First-principles data

Compound, Space group, Case, Method, Remark, Result
sinoite (Si2ON2), -, silicon-site tantalum, HSE, this method missed its lab check on levels, zero-phonon transition energy for hole capture by the q = 0 defect 3.76 eV; reorganization energy for hole capture by the q = 0 defect 0.96 eV; average phonon energy for hole capture in charge state 0 99 meV; lower limit of the Huang-Rhys parameter for hole capture at q = 0 9.7; classical hole capture barrier (q = 0) 2.03 eV; emission peak energy for radiative hole capture in charge state 0 2.80 eV
C-type Sc2O3, -, magnesium at an interstitial site, HSE, a lower state may be missing; the carriers may be the host's own; this method missed its lab check on levels, zero-phonon transition energy for hole capture by the q = +1 defect 4.85 eV; reorganization energy for hole capture by the q = +1 defect 1.04 eV; average phonon energy for hole capture in charge state +1 63 meV; lower limit of the Huang-Rhys parameter for hole capture at q = +1 16.5; classical hole capture barrier (q = +1) 3.46 eV; emission peak energy for radiative hole capture in charge state +1 3.80 eV
2H-MoTe2, P63/mmc, P on Mo's site, HSE, this method missed its lab check on levels, zero-phonon transition energy for hole capture by the q = -1 defect 0.64 eV; reorganization energy for hole capture by the q = -1 defect 0.10 eV; average phonon energy for hole capture in charge state -1 17 meV; lower limit of the Huang-Rhys parameter for hole capture at q = -1 5.8; classical hole capture barrier (q = -1) 0.76 eV; emission peak energy for radiative hole capture in charge state -1 0.54 eV
HfZrO4, P-1, "interstitial Li, an ordered alloy", r2SCAN with HSE06 band edges + a polaron self-interaction correction, a lower state may be missing, zero-phonon transition energy for hole capture by the q = 0 defect 4.88 eV; reorganization energy for hole capture by the q = 0 defect 0.66 eV; average phonon energy for hole capture in charge state 0 70 meV; lower limit of the Huang-Rhys parameter for hole capture at q = 0 9.5; classical hole capture barrier (q = 0) 6.69 eV; emission linewidth at 300 K for hole capture by the 0 charge state 0.54 eV
t-ZrO2, -, zirconium-site nickel, HSE, this method missed its lab check on levels, "no-phonon line energy for electron trapping by the defect in charge state -1 3.81 eV; relaxation energy E_rel (electron capture, initial charge -1) 1.22 eV; average phonon energy ⟨ħω⟩ for electron trapping at a defect of charge -1 62 meV; lower-bound Huang-Rhys factor for capture of an electron by the defect with charge -1 19.7; classical energy barrier to non-radiative electron capture by the defect in charge state -1 1.37 eV; peak emission energy Eem for electron capture at charge -1 (if radiative) 2.59 eV"
wurtzite InN, P63mc, B on In's site, r2SCAN with HSE06 band edges, an unsure finite-size correction; this method missed its lab check on levels, zero-phonon transition energy for hole capture by the q = +3 defect 0.41 eV; reorganization energy for hole capture by the q = +3 defect 0.52 eV; average phonon energy for hole capture in charge state +3 43 meV; classical hole capture barrier (q = +3) 0.01 eV
wurtzite CdSe, -, tungsten at an interstitial site, DD-RSH-CAM, a lower state may be missing; this method missed its lab check on levels, zero-phonon transition energy for hole capture by the q = +2 defect 1.72 eV; reorganization energy for hole capture by the q = +2 defect 0.63 eV; average phonon energy for hole capture in charge state +2 15 meV; lower limit of the Huang-Rhys parameter for hole capture at q = +2 40.9; classical hole capture barrier (q = +2) 0.47 eV; emission peak energy for radiative hole capture in charge state +2 1.09 eV
zincblende GeSi, #216, germanium-site erbium, r2SCAN with HSE06 band edges, not converged with the cell's size; a charge may not be stable; this method missed its lab check on levels, "no-phonon line energy for electron trapping by the defect in charge state 0 0.76 eV; relaxation energy E_rel (electron capture, initial charge 0) 0.20 eV; average phonon energy ⟨ħω⟩ for electron trapping at a defect of charge 0 22 meV; lower-bound Huang-Rhys factor for capture of an electron by the defect with charge 0 9.3; classical energy barrier to non-radiative electron capture by the defect in charge state 0 0.39 eV; emission FWHM at 300 K for electron capture in charge state 0 0.25 eV"